DFT results

adsorbed Si₂H₆ on clean RuAl(110), coverage 1.00 per nm², reacted: split into 2 × SiH (on Ru) and 4 × H (on Ru), 4 Si-H and 1 Si-Si bonds opened / r²SCAN+rVV10 / Δφ upon adsorption: -0.16 eV
Sc(cyclo[C(CH2)CHCHCHCH]) adsorbed on Al/Sc-terminated Al3Sc(111) precovered with 12.1 N per nm², 1.16 nm² of surface per periodic cell / rev-vdW-DF2 (remark: the surface itself rearranges; the layer rearranges into a lower form than its reference; may include a further rebuilding of the surface) / work function shift upon adsorption: 0.13 eV / wavenumber of the stiffest harmonic adsorbate mode: 3127 1/cm
AlCl₄ adspecies on the Al termination of CuAl₂(001) (theta phase) / rev-vdW-DF2 (remark: some starts fell apart, so it may be short-lived) / ΔΦ upon adsorption (1 adsorbate per 1.46 nm²): 0.85 eV / wavenumber of the stiffest harmonic adsorbate mode: 508 1/cm
AlMe2Cl adsorbed on bare Al(111), coverage 0.91 per nm², intact / r²SCAN+rVV10 / Δφ upon adsorption: 0.11 eV
trimethylaluminum (TMA) adsorbed on clean Ti(0001), non-dissociative adsorption, θ = 0.84 nm⁻² / r²SCAN+rVV10 (remark: the slab's magnetism is unchecked; the slab's magnetism is probably much exaggerated; at best metastable, as a reacted form is lower in r2SCAN+rVV10) / Δφ upon adsorption: -0.15 eV / absolute Hirshfeld spin moment of the adsorbate: 0.30 Bohr magnetons